First-principles data

| formula | method | remark | surface-diffusion hop rate per path, lowest-barrier direction, 25 °C [s⁻¹] | surface-diffusion hop rate per path, lowest-barrier direction, 100 °C [s⁻¹] | surface-diffusion hop rate per path, lowest-barrier direction, 250 °C [s⁻¹] | surface-diffusion hop rate per path, lowest-barrier direction, 400 °C [s⁻¹] |
|---|---|---|---|---|---|---|
| isolated Mo adatom on one Rh layer pseudomorphic with Cu(111) | transition-state theory on r²SCAN+rVV10 | not checked against measurements; the program warned about an electronic state; the slab's magnetism may be an artefact; the added element's arrangement is assumed; the prefactor is assumed, and may be tenfold off | 5.9e+07 | 7.6e+08 | 1.5e+10 | 8.4e+10 |